crystal  case  method  remark  result
amorphous SiO<sub>2</sub> with 4.1 OH/nm²  reaction O-H* + TiCl4 → O-TiCl3* + HCl at a full inhibitor layer of acetic acid (bound by AcOH + OH* → C2H3O2* + H2O; 3.4 per nm²), less one molecule per cell,, 1.45 nm² cell, gas at 10 Pa  transition-state theory on r²SCAN+rVV10  not checked against measurements; one patch of a glass that a learned potential made; the slab has a lower form; with estimated vibrations  log10 of the net rate per site in s⁻¹ at 150 °C, for this reaction in the absence of competing ones -0.4; log10 of the net rate per site in s⁻¹ at 250 °C, for this reaction in the absence of competing ones -0.3; log10 of the net rate per site in s⁻¹ at 350 °C, for this reaction in the absence of competing ones -0.2
bare TiN(100) surface  reaction IiPr → C9H15N2* + H* (by C-H scission, on the surface's metal atoms; IiPr = 1,3-diisopropylimidazol-2-ylidene), 1.16 nm² cell, gas at 10 Pa  transition-state theory on r²SCAN+rVV10  this method missed its lab check on sticking probabilities; assumes that the H is carried off; crowded by its periodic images  log10 of the net rate per site in s⁻¹ at 150 °C, for this reaction in the absence of competing ones -6.2; log10 of the net rate per site in s⁻¹ at 250 °C, for this reaction in the absence of competing ones -2.7; log10 of the net rate per site in s⁻¹ at 350 °C, for this reaction in the absence of competing ones -0.6; log10 of the net rate per site in s⁻¹ at 450 °C, for this reaction in the absence of competing ones -0.4
silicon (100) surface, 2×1 dimer reconstruction, with one hydrogen atom on each dimer atom  reaction Si-H* + GeCl4 → Si-GeCl3* + HCl, 1.18 nm² cell, gas at 10 Pa  transition-state theory on HSE06-D3(BJ)//r²SCAN+rVV10  r2SCAN+rVV10 missed its lab check on sticking probabilities; other bonds change too; with estimated vibrations  log10 of the net rate per site in s⁻¹ at 150 °C, for this reaction in the absence of competing ones -12.6; log10 of the net rate per site in s⁻¹ at 250 °C, for this reaction in the absence of competing ones -9.9; log10 of the net rate per site in s⁻¹ at 350 °C, for this reaction in the absence of competing ones -8.1; log10 of the net rate per site in s⁻¹ at 450 °C, for this reaction in the absence of competing ones -6.7
amorphous Al<sub>2</sub>O<sub>3</sub> with 7.2 OH/nm²  reaction C3H7Cl2Si* + H* → C3H8 + Cl2Si* at a full inhibitor layer of trichloro(propyl)silane (bound by Si(nPr)Cl3 + H* → SiC3H7Cl2* + HCl; 2.7 per nm²), 1.11 nm² cell  transition-state theory on optB88-vdW//r²SCAN+rVV10  r2SCAN+rVV10 missed its lab check on layers' densities and losses; a lower path may exist; one patch of a glass that a learned potential made; the loss may only thin the layer; the saddle may be that of another motion; the slab has a lower form; with estimated vibrations  log10 of the net rate per site in s⁻¹ at 150 °C, for this reaction in the absence of competing ones -13.6; log10 of the net rate per site in s⁻¹ at 250 °C, for this reaction in the absence of competing ones -8.6; log10 of the net rate per site in s⁻¹ at 350 °C, for this reaction in the absence of competing ones -5.2; log10 of the net rate per site in s⁻¹ at 450 °C, for this reaction in the absence of competing ones -2.8
β-Si3N4(0001) with 6.0 OH and 6.0 NH per nm²  reaction C4H12NSi* + H2O → C4H13NOSi + H* at a full inhibitor layer of bis(dimethylamino)dimethylsilane (bound by SiMe2(NMe2)2 + H* → SiC4H12N* + C2H7N; 2.0 per nm²), 1.50 nm² cell, gas at 10 Pa  transition-state theory on ωB97M-V//r²SCAN+rVV10  r2SCAN+rVV10 missed its lab check on layers' densities and losses; the slab has a lower form  log10 of the net rate per site in s⁻¹ at 150 °C, for this reaction in the absence of competing ones -14.9; log10 of the net rate per site in s⁻¹ at 250 °C, for this reaction in the absence of competing ones -12.2; log10 of the net rate per site in s⁻¹ at 350 °C, for this reaction in the absence of competing ones -10.3; log10 of the net rate per site in s⁻¹ at 450 °C, for this reaction in the absence of competing ones -9.0
amorphous TiO<sub>2</sub> with 4.1 OH/nm²  reaction TiCl4 → TiCl3* + Cl*, 1.46 nm² cell, gas at 10 Pa  transition-state theory on rev-vdW-DF2//r²SCAN+rVV10  this method missed its lab check on sticking probabilities; one patch of a glass that a learned potential made; the adsorbed molecule has a nearly broken bond; the product can fall back, so it assumes a further step that takes 1 s; with estimated vibrations  log10 of the net rate per site in s⁻¹ at 150 °C, for this reaction in the absence of competing ones -3.6; log10 of the net rate per site in s⁻¹ at 250 °C, for this reaction in the absence of competing ones -5.4; log10 of the net rate per site in s⁻¹ at 350 °C, for this reaction in the absence of competing ones -6.7; log10 of the net rate per site in s⁻¹ at 450 °C, for this reaction in the absence of competing ones -7.6
bare Mo(110)  reaction SiMe3(OMe) → C4H11OSi* + H* (by C-H scission; SiMe3(OMe) = methoxytrimethylsilane), 1.12 nm² cell, gas at 10 Pa  transition-state theory on rev-vdW-DF2//r²SCAN+rVV10  this method missed its lab check on sticking probabilities; assumes that the H is carried off; with estimated vibrations  log10 of the net rate per site in s⁻¹ at 150 °C, for this reaction in the absence of competing ones 4.3; log10 of the net rate per site in s⁻¹ at 250 °C, for this reaction in the absence of competing ones 3.8; log10 of the net rate per site in s⁻¹ at 350 °C, for this reaction in the absence of competing ones 3.1; log10 of the net rate per site in s⁻¹ at 450 °C, for this reaction in the absence of competing ones 2.6
bare Cu(111) slab  reaction Hf(NMe2)4 → C8H23HfN4* + H* (by C-H scission; Hf(NMe2)4 = tetrakis(dimethylamido)hafnium) at a full inhibitor layer of (dimethylamino)dimethyl(octyl)silane (bound by SiMe2(nOct)(NMe2) → SiC12H28N* + ½ H2; 1.3 per nm²), less one molecule per cell,, 1.48 nm² cell, gas at 10 Pa  transition-state theory on optB88-vdW//r²SCAN+rVV10  not checked against measurements; assumes that the H is carried off; with estimated vibrations  log10 of the net rate per site in s⁻¹ at 150 °C, for this reaction in the absence of competing ones 2.9; log10 of the net rate per site in s⁻¹ at 250 °C, for this reaction in the absence of competing ones 1.5; log10 of the net rate per site in s⁻¹ at 350 °C, for this reaction in the absence of competing ones 0.4
amorphous HfO<sub>2</sub> with 6.7 OH/nm²  reaction Ru(dmpd)2 → Ru(dmpd)* + dmpd* (Ru(dmpd)2 = bis(2,4-dimethylpentadienyl)ruthenium), 1.19 nm² cell, gas at 10 Pa  transition-state theory on rev-vdW-DF2//r²SCAN+rVV10  this method missed its lab check on sticking probabilities; a lower path may exist; crowded by its periodic images; one patch of a glass that a learned potential made; other bonds change too; the product can fall back, so it assumes a further step that takes 1 s; the saddle may be that of another motion; with estimated vibrations  log10 of the net rate per site in s⁻¹ at 150 °C, for this reaction in the absence of competing ones -32.6; log10 of the net rate per site in s⁻¹ at 250 °C, for this reaction in the absence of competing ones -29.1; log10 of the net rate per site in s⁻¹ at 350 °C, for this reaction in the absence of competing ones -26.8; log10 of the net rate per site in s⁻¹ at 450 °C, for this reaction in the absence of competing ones -25.1
bare W(110) slab  reaction Ru(EtCp)2 → C14H17Ru* + H* (by C-H scission; Ru(EtCp)2 = bis(ethylcyclopentadienyl)ruthenium) at a full inhibitor layer of bis(dimethylamino)dimethylsilane (bound by SiMe2(NMe2)2 → SiC4H12N* + C2H6N*; 1.3 per nm²), less one molecule per cell,, 1.48 nm² cell, gas at 10 Pa  transition-state theory on optB88-vdW//r²SCAN+rVV10  not checked against measurements; assumes that the H is carried off; with estimated vibrations  log10 of the net rate per site in s⁻¹ at 150 °C, for this reaction in the absence of competing ones 4.1; log10 of the net rate per site in s⁻¹ at 250 °C, for this reaction in the absence of competing ones 4.1; log10 of the net rate per site in s⁻¹ at 350 °C, for this reaction in the absence of competing ones 4.1
bare Ru(0001) slab  reaction [S]* + Ru(tmm)(CO)3 → [S]Ru(tmm)(CO)2* + CO (Ru(tmm)(CO)3 = tricarbonyl(trimethylenemethane)ruthenium) at a full inhibitor layer of benzenethiol (bound by PhSH → C6H5* + S* + ½ H2; 1.9 per nm²), 1.57 nm² cell, gas at 10 Pa  transition-state theory on rev-vdW-DF2//r²SCAN+rVV10  not checked against measurements; an unconfirmed saddle; with estimated vibrations  log10 of the net rate per site in s⁻¹ at 150 °C, for this reaction in the absence of competing ones -13.1; log10 of the net rate per site in s⁻¹ at 250 °C, for this reaction in the absence of competing ones -10.9; log10 of the net rate per site in s⁻¹ at 350 °C, for this reaction in the absence of competing ones -9.3
clean p(2×2)-reconstructed Ge(100) surface with asymmetric dimers  reaction B2H6 → B2H5* + H*, 1.28 nm² cell, gas at 10 Pa  transition-state theory on HSE06-D3(BJ)//r²SCAN+rVV10  r2SCAN+rVV10 missed its lab check on sticking probabilities; a lower path may exist; other bonds change too; the product can fall back, so it assumes a further step that takes 1 s  log10 of the net rate per site in s⁻¹ at 150 °C, for this reaction in the absence of competing ones -0.2; log10 of the net rate per site in s⁻¹ at 250 °C, for this reaction in the absence of competing ones 0.1; log10 of the net rate per site in s⁻¹ at 350 °C, for this reaction in the absence of competing ones -0.9; log10 of the net rate per site in s⁻¹ at 450 °C, for this reaction in the absence of competing ones -2.2
model native oxide of W: a-WO<sub>3</sub>, 4.1 OH nm⁻²  reaction O-[C3H9Si]* + HfCl4 → O-HfCl3* + [C3H9Si]Cl at a full inhibitor layer of (dimethylamino)trimethylsilane (bound by SiMe3(NMe2) + H* → SiC3H9* + C2H7N; 2.7 per nm²), less one molecule per cell,, 1.46 nm² cell, gas at 10 Pa  transition-state theory on r²SCAN+rVV10  not checked against measurements; one patch of a glass that a learned potential made; with estimated vibrations  log10 of the net rate per site in s⁻¹ at 150 °C, for this reaction in the absence of competing ones -12.5; log10 of the net rate per site in s⁻¹ at 250 °C, for this reaction in the absence of competing ones -10.2; log10 of the net rate per site in s⁻¹ at 350 °C, for this reaction in the absence of competing ones -8.6
amorphous Ta<sub>2</sub>O<sub>5</sub> with 4.7 OH/nm²  reaction O-H* + HfCp2Cl2 → O-Hf(C5H5)Cl2* + CpH (HfCp2Cl2 = dichlorobis(cyclopentadienyl)hafnium), 1.27 nm² cell, gas at 10 Pa  transition-state theory on optB88-vdW//r²SCAN+rVV10  r2SCAN+rVV10 missed its lab check on sticking probabilities; one patch of a glass that a learned potential made; the slab has a lower form; with estimated vibrations  log10 of the net rate per site in s⁻¹ at 150 °C, for this reaction in the absence of competing ones 0.1; log10 of the net rate per site in s⁻¹ at 250 °C, for this reaction in the absence of competing ones 2.0; log10 of the net rate per site in s⁻¹ at 350 °C, for this reaction in the absence of competing ones 1.5; log10 of the net rate per site in s⁻¹ at 450 °C, for this reaction in the absence of competing ones 1.0
hydroxylated monoclinic ZrO<sub>2</sub> (-111) surface with a bridging OH density of 4.5 nm⁻²  reaction [C2H3O2]* + Zr(NMe2)4 → NMe2* + [C2H3O2]Zr(NMe2)3* (Zr(NMe2)4 = tetrakis(dimethylamido)zirconium) at a full inhibitor layer of acetic acid (bound by AcOH + OH* → C2H3O2* + H2O; 4.5 per nm²), less one molecule per cell,, 1.33 nm² cell, gas at 10 Pa  transition-state theory on rev-vdW-DF2//r²SCAN+rVV10  not checked against measurements; from a constrained structure, not a true saddle; in the adsorbed product the ligand only bridges to the surface; the constraint may raise the top; the product can fall back, so it assumes a further step that takes 1 s; with estimated vibrations  log10 of the net rate per site in s⁻¹ at 150 °C, for this reaction in the absence of competing ones -18.7; log10 of the net rate per site in s⁻¹ at 250 °C, for this reaction in the absence of competing ones -19.2; log10 of the net rate per site in s⁻¹ at 350 °C, for this reaction in the absence of competing ones -19.5
bare Pt(111)  reaction Hf(NMe2)4 → C8H23HfN4* + H* (by C-H scission; Hf(NMe2)4 = tetrakis(dimethylamido)hafnium) at a full inhibitor layer of butanethiol (bound by BuSH → C4H9S* + ½ H2; 5.4 per nm²), less one molecule per cell,, 1.67 nm² cell, gas at 10 Pa  transition-state theory on rev-vdW-DF2//r²SCAN+rVV10  not checked against measurements; a product has no bond to the surface, and might desorb; an unconfirmed saddle; assumes that the H is carried off; with estimated vibrations  log10 of the net rate per site in s⁻¹ at 150 °C, for this reaction in the absence of competing ones -20.6; log10 of the net rate per site in s⁻¹ at 250 °C, for this reaction in the absence of competing ones -17.9; log10 of the net rate per site in s⁻¹ at 350 °C, for this reaction in the absence of competing ones -15.9